First-principles data

## substitutional Pt at a top-layer Si site of the Si/Ti-terminated TiSi(210) surface, axes labelled so that b < c < a
r²SCAN+rVV10 on rescaled rev-vdW-DF2 geometries results
remark: the same calculation in rev-vdW-DF2 missed its lab check on pure metals
Pt_Si defect formation energy with chemical potentials from solid Pt and solid Si: 0.69 eV
energy change on moving the impurity to this site from an equivalent site 5.0 Å below the surface: 0.27 eV

## clean TiN(100) surface, one impact of a neutral 35 eV Ar atom, impact along the surface normal, target point offset 0.1 Å from the center of the largest top-layer opening, initial lateral distances 1.40 and 1.58 Å to top N atoms, substrate temperature 0 K, depths referenced to the highest host atom, positive inward
r²SCAN molecular dynamics results
remark: one trajectory, not a mean
lattice kinetic energy of the slab at time 29.8 fs: 7.44 eV
lattice kinetic energy of the slab at time 52.6 fs: 11.89 eV
lattice kinetic energy of the slab at time 117.1 fs: 9.25 eV
lattice kinetic energy of the slab at time 147.1 fs: 13.77 eV
lattice kinetic energy of the slab at time 170.1 fs: 13.61 eV
lattice kinetic energy of the slab at time 192.6 fs: 8.58 eV

## ferroelectric orthorhombic HfO2, vacancy-Sr pair (VO–SrHf), ground-state configuration in each charge state
HSE results
remark: the supercell may bias an open shell's anisotropy; not checked against measurements
lowest of the three principal elastic dipole components, charge -1, Fermi level pinned to the VBM (positive = lattice dilation): 9.7 eV
middle of the three eigenvalues of the elastic dipole P, charge state q = -1, Fermi level pinned at the VBM, P > 0 for expansion: 13.5 eV
P_max(q = -1, EF = E_VBM), largest eigenvalue of the elastic dipole tensor (positive = expansion): 16.2 eV

## the reactant complex of the gas-phase oxidative addition Rh(Me-amd)(CO) + HI → RhH(Me-amd)I(CO), singlet; Me-amd: N,N'-dimethylacetamidinate
ωB97X-D3(BJ) results
entropy change from the isolated reactants at 298 K and 1 bar: -139.2 J/(mol K)
overall charge on the first reactant's atoms by Hirshfeld (stockholder) partitioning: -0.19 e

## amorphous Ga-Zn oxide (Ga:Zn = 2:1), Ga atom (bonded to 5 O; 3.79 Å from the defect) at an O vacancy (charge 0; the missing O was bonded to 2 Ga and 1 Zn; nearest metals Ga at 1.5 Å, Ga at 1.6 Å, Zn at 1.6 Å, Zn at 3.7 Å and Ga at 3.8 Å)
LAK on r²SCAN geometries results
remark: such values missed their lab check; a learned potential made the glass
C_Q (e²qQ/h) of ⁷¹Ga: 14.0 MHz

## Rh(c-C(CHCH3)CHCHCHCH)* → Rh* + c-C(CHCH3)CHCHCHCH* on Rh(100)
r²SCAN+rVV10//rev-vdW-DF2 results
remark: this method puts whole depositions too far uphill; an adsorbate's ring lies on the surface, and has nearly left its metal
ΔrE for separately adsorbed species: -0.14 eV

## antiferrodistortive SrTiO3, Ti-site Ni (NiTi), charge -1, spin 1/2, about C1 symmetry, nucleus: Ti with 6 O at 1.84 to 2.04 Å, 3.88 Å from the atom with the most spin, mean of 2 alike
HSE results
remark: hardly checked against measurements for such a metal; some of the distortion may be the host's own
A_iso(⁴⁷Ti): -6.87 MHz
A_dip(⁴⁷Ti) (A∥ = A_iso + 2A_dip): -0.94 MHz

## amorphous In-Ga oxide (In:Ga = 1:5), O atom (bonded to 3 Ga at 1.87 to 1.92 Å), defect-free, quenched sample 3
r²SCAN with semicore states results
remark: such values missed their lab check; a learned potential made the glass
¹⁷O quadrupolar coupling constant C_Q: 5.39 MHz

## rutile GeO2 in P42/mnm, No. 136, Ge-site Cd (CdGe), ground-state configuration in each charge state
r²SCAN results
remark: the supercell may bias an open shell's anisotropy; not checked against measurements
lowest of the three principal elastic dipole components, charge -1, Fermi level pinned to the VBM (positive = lattice dilation): 13.8 eV
middle of the three eigenvalues of the elastic dipole P, charge state q = -1, Fermi level pinned at the VBM, P > 0 for expansion: 23.2 eV
P_max(q = -1, EF = E_VBM), largest eigenvalue of the elastic dipole tensor (positive = expansion): 26.6 eV

## phosphorus grain-boundary diffusion along the CSL Σ5 (310)[001] symmetric tilt boundary in face-centred cubic iridium
RPBE results
remark: the same calculation in r2SCAN missed its lab check
migration activation energy Em of interstitial(cy) P parallel to [001]: 1.49 eV
migration activation energy Em of interstitial(cy) P parallel to [1-30]: 1.52 eV

## Si–Si hydrolysis of SiF3-SiH3 (silicon cluster model, aqueous, NH3-assisted), 1 M etchant, 3 more waters treated explicitly, associative channel
PBE0-D3(BJ)/SMD//B3LYP-D4 results
remark: this method missed its lab check; the change with temperature is unreliable
log10 of the reaction rate per bond in 1/s from the Eyring equation at 80 °C with 1 M etchant: 2.2

## SiO2 on Si(001), O atom (bonded to 2 Si at 1.61 to 1.62 Å with an angle of 138°; 3.8 Å from the defect's centre; 0.3 Å into the Si from the interface) at C on Si's site with added H (charge 0; spin moment 1 μB; 3.7 Å into the Si from the interface) in a stack
HSE results
remark: one small model of the interface
ground-state IAO charge of O: -0.93 e

## polar Pca2₁ phase of HfO2 with 12.5 cat.% Tm and compensating vacancies on 3.12% of O sites, stress-free boundary conditions, one quasirandom Hf28Tm4O62 simulation cell, whole-cell polarization switching that swaps polar and spacer layers
HSE06 on r²SCAN+rVV10 geometries results
remark: not checked against measurements
polarisation switching barrier: 47.1 meV per formula unit

## Al on Si's site near the interface of SiO2 on the polar faces of Al0.25Ga0.75N, 5.9 Å into the amorphous SiO2 from interface 1, the metal face, (0001), of Al0.25Ga0.75N against SiO2, at a site bonded to 4 O
HISS results
remark: one site in one model; involves a charge at which the stack's own anions bond to each other; the same calculation in HSE06 missed its lab check
effective correlation energy U_eff at charge state 0: 0.38 eV

## amorphous In-Ga-Zn oxide (In:Ga:Zn = 2:1:2), O atom (neighbours Ga at 1.84 Å (which has 4 O), Ga at 1.85 Å (4 O), Zn at 1.98 Å (4 O)), defect-free, quenched sample 7
r²SCAN results
remark: not checked against measurements; a learned potential made the glass
initial-state ΔBE(O 1s) vs. the O mean in the defect-free film: 0.44 eV

## gaseous H2CN, name: methaniminyl radical
binary-encounter-Bethe (BEB) theory on G0W0 levels//ωB97X-D3(BJ) results
remark: not checked against measurements
total electron-impact ionization cross section Q_ion(100 eV): 4.21 Å²
total electron-impact ionization cross section Q_ion(200 eV): 3.44 Å²
total electron-impact ionization cross section Q_ion(500 eV): 2.06 Å²
total electron-impact ionization cross section Q_ion(1000 eV): 1.26 Å²